Computed values

baddeleyite (ZrO<sub>2</sub>), substitutional Os on the Zr site (OsZr), charge -1, spin 1/2, about C1 symmetry, nucleus: O with 3 Zr at 2.14 to 2.28 Å and 1 Os at 2.16 Å, 2.16 Å from the atom with the most spin by r²SCAN on HSE06 geometries (remark: in a test radical the isotropic part was over 25% off the all-electron value) → a<sub>iso</sub>(¹⁷O) -11.6 MHz, ¹⁷O anisotropic HFCC A<sub>aniso</sub> (A∥ = A<sub>iso</sub> + 2A_aniso) -4.24 MHz
gaseous ZrC10H27N3Si in the saturated vapor over solid Zr2(C6H15NSi)2(NMe2)4 (C6H15NSi has SMILES CC[Si]([N-2])(CC)CC), molecular crystal, sp. gr. P21/c, Z(primitive) = 2, assumed isotypic with the Ti analogue by PBE0-D4//rev-vdW-DF2 (remark: the same calculation in rev-vdW-DF2 missed its lab check on differences between like compounds; melting and decomposition are ignored; this method overstates metal-organics' vapor pressures, on average over tenfold) → equilibrium mole fraction at the temperature corresponding to a vapor pressure of 1 mmHg 2.3e-26
an extra Ge atom in amorphous Zr2Al2O7, charge +2, mean over cells by DFT-r2SCAN (remark: not checked against measurements; a learned potential made the glass; a lower path may be missing) → diffusion barrier for 10 Å of travel starting at the global-minimum site 3.04 eV
amorphous In-Zn mixed oxide with a molar In-to-Zn ratio of 2:1, O atom (bonded to 3 In and 1 Zn; 2.76 Å from the defect) at interstitial H (charge -1; as H on metal; nearest metals Zn at 1.8 Å, In at 1.9 Å, Zn at 2.3 Å, Zn at 2.9 Å and In at 3.5 Å) by LAK on r²SCAN geometries (remark: such values missed their lab check; a learned potential made the glass; usually not the lowest form at this charge) → C_Q (e²qQ/h) of ¹⁷O -2.21 MHz
amorphous indium gallium zinc oxide with an atomic ratio of In:Ga:Zn = 2:1:3, O atom (of a hydroxyl; neighbours Ga at 2.02 Å (which has 6 O), Zn at 2.08 Å (4 O); H at 0.987 Å; 0.99 Å from the defect) at interstitial H (charge +1; as a hydroxyl; nearest metals Zn at 2.3 Å, Ga at 2.5 Å, Ga at 2.6 Å, In at 2.6 Å and In at 2.9 Å), 1 eV smearing, energy calibration from the experimental ZnO peak position by r²SCAN with half a core hole (remark: such values missed their lab check; a learned potential made the glass) → O K-edge absorption onset at a cross section of 0.25 Mb 533.68 eV, O K-edge XAS centroid (528–548 eV) 539.90 eV, energy of the 1st of 2 peaks in the oxygen K-edge X-ray absorption spectrum 536.1 eV, O K-edge NEXAFS peak energy (2nd peak out of 2) 541.0 eV
N_O defect in a-Ga-Zn-O (Ga/Zn = 2/1), substituting an O whose pristine bonds were Ga 1.94 Å, Zn 1.97 Å, Zn 1.98 Å, Ga 2.13 Å, E<sub>F</sub> = E<sub>CBM</sub>, chemical potentials from ½N<sub>2</sub> and ½O<sub>2</sub> by DD-PBE0 (remark: a learned potential made the glass; not checked against measurements, and a related check on crystals missed; one site in one model; includes a lasting rearrangement of the glass) → E<sub>f</sub> (q = +1) 6.78 eV
near-interface P vacancy in a pseudomorphic In<sub>0.5</sub>Ga<sub>0.5</sub>As/InP(001) heterostructure, 8.2-Å depth into InP relative to interface 1, bonded to 4 In atoms by DFT-r2SCAN (remark: one site in one model; one charge is only metastable; the same calculation in HSE06 missed its lab check) → E(+1/0) − E<sub>V</sub>, with E<sub>V</sub> of In<sub>0.5</sub>Ga<sub>0.5</sub>As 0.40 eV, E(+1/-1) − E<sub>V</sub>, with E<sub>V</sub> of In<sub>0.5</sub>Ga<sub>0.5</sub>As 0.33 eV, E(0/-1) − E<sub>V</sub>, with E<sub>V</sub> of In<sub>0.5</sub>Ga<sub>0.5</sub>As 0.26 eV
amorphous In-Ga mixed oxide with a molar In-to-Ga ratio of 2:1, In atom (with a share of the trapped electrons; neighbours O at 2.10, 2.17, 2.27 and 2.37 Å; nearest metal In at 2.97 Å; 1.59 Å from the defect) at an O vacancy with one H 4.1 Å away (charge -1; as H on metal; the missing O was bonded to 1 In and 2 Ga; the metals nearest to the vacant site are In at 1.6 Å, In at 1.6 Å, In at 2.9 Å, In at 3.2 Å and Ga at 3.5 Å) by r²SCAN ΔSCF (remark: not checked against measurements; a learned potential made the glass; metals trap two of the electrons, and in HSE06 such forms are almost never as stable as charge +1; without the cell's charged background, about 0.2 eV higher per unit of positive charge) → E<sub>B</sub>(In 3d) − ⟨E<sub>B</sub>(In 3d, defect-free film)⟩ -0.31 eV
SiO<sub>2</sub>(101) (α-cristobalite, 4.9 single silanols/nm²), band of the O-H stretch of weakly hydrogen-bonded OH bonded to Si (the higher in wavenumber of 2 such; one mode per cell) at the reacting site after the step O-SiMe3* + MoO2Cl2 → O-MoO2Cl* + SiMe3Cl (earlier: SiMe3(NMe2) binds at O-H and loses NMe2 as HNMe2), supercell cross-section 1.6 nm² by r²SCAN+rVV10 (remark: such values missed their lab check in r2SCAN+rVV10; the product may have lower forms; rough for a hydrogen-bonded group) → Morse-corrected vibrational frequency 3583 cm⁻¹
corundum (Al<sub>2</sub>O<sub>3</sub>), substitutional Zn on the Al site next to substitutional Y on the Al site (ZnAl–YAl), charge +1, spin 1, about C1 symmetry, nucleus: Y with 8 O at 2.07 to 3.03 Å, part of the defect, 3.09 Å from the atom with the most spin by DFT-HSE06 (remark: the isotropic part lacks core polarization) → A<sub>iso</sub>(⁸⁹Y) -5.57 MHz, Y-89 axial HFCC b (A∥ = a<sub>iso</sub> + 2b) -1.58 MHz
amorphous Ga-Zn mixed oxide with a molar Ga-to-Zn ratio of 5:1, Ga atom (bonded to 5 O; 3.57 Å from the defect) at an O vacancy holding one H (charge -1; as H on metal; the missing O was bonded to 2 Ga and 1 Zn; nearest metals Ga at 1.6 Å, Ga at 1.6 Å, Zn at 2.3 Å, Ga at 2.9 Å and Ga at 3.1 Å) by DFT-r2SCAN (remark: such values missed their lab check; a learned potential made the glass; metals trap two of the electrons; the sign means little, as η is near 1) → C_Q(⁷¹Ga) 11.1 MHz, quadrupolar asymmetry 0.94
silver (100) surface, bare before adsorption, with 18.1 × 10¹⁴ F atoms/cm² adsorbed, removal of one surface atom as Ag(g), 1.33 nm^2 surface supercell by rev-vdW-DF2//r²SCAN+rVV10 (remark: not checked against measurements; a rebuilt layer, which a real surface needn't reach; an upper bound) → removal energy of the most easily removed site found, with surface species providing any ligands 3.29 eV